Computed values

Cs2PbSbH (P2_1/m, monoclinic), Sn_Sb, 1 in every 8 substituted by r2SCAN+rVV10 => total magnetization of the cell 1 μB, max. atomic spin moment ms 0.370 μB
Sc8SnSb5 (I-4), Pb substituting for Sb (site 1 of 2), 1 in 10 by r2SCAN+SOC => average DOS within approximately ±0.4 eV of the Fermi level 0.902 states/eV per atom
ZrMo2N3 (P63/mcm), neutral Mo-on-Zr antisite, 36-atom cell, from the pure elements by r²SCAN => ΔEf 1.7 eV
Zr4CoAg (P4/mcc, tetragonal), (101)-oriented surface, 4.1 Å thick film by GAM => electron work function 3.4 eV
HfNb2Sb (Cmcm, orthorhombic), (001)-oriented surface, 7.1 Å thick film by PBEsol => electron work function 4.0 eV
Ta3W2Mo (P2/m) by PBEsol => volume 16 Å³/atom
BeGeN2 (Pna2_1, orthorhombic), (100)-oriented surface, 10.3 Å thick film by r²SCAN => surface energy per unit area 2.2 J m⁻²
Zr2MnRh (P4/mmm) by HSE06 => theoretical band gap 0.0 eV